When the aqueous cleavage of the Si-O bond of Si(OH)3-OSiH3 (a cluster model of SiO2) by OH⁻ (4 further explicit waters, etchant at 1 mol/L, associative path) is calculated with B3LYP-D4/C-PCM (remark: this method missed its lab check), the Gibbs energy rise at 25 °C (between the two points that set ωB97M-V's barrier) is 77.8 kJ/mol.
We ran B3LYP-D4/C-PCM on the aqueous oxidation of the Si-C bond of Si(OH)3-CH3 (a cluster model of a low-k organosilicate) by H2O2 with F⁻ (multi-step oxidation pathway, 3 extra explicit waters, 1 mol L⁻¹ pre-associated etchant) (remark: this method missed its lab check) and found that its Gibbs energy rise at 25 °C (between the two points that set ωB97M-V's barrier) is 142.4 kJ/mol.
When the Si–H bond-breaking reaction of Si(OSiH₃)(SiH₃)₂–H, a cluster model for native SiO_x on Si, with HF₂⁻(aq) (associative pathway, 3 additional explicit waters, etchant concentration 1 mol/L) is calculated with B3LYP-D4/C-PCM (remark: this method missed its lab check; rough, as its top isn't a saddle), the Gibbs energy rise at 25 °C (between the two points that set ωB97M-V's barrier) is 86.6 kJ/mol.
We ran B3LYP-D4/C-PCM on the aqueous oxidation of the Ge-Sn bond of GeH2(OH)-SnH3 (a cluster model of GeSn) by HO2⁻ (3 further explicit waters, etchant at 1 mol/L, one-step oxidation) (remark: this method missed its lab check) and found that its Gibbs energy rise at 25 °C (between the two points that set ωB97M-V's barrier) is 59.7 kJ/mol.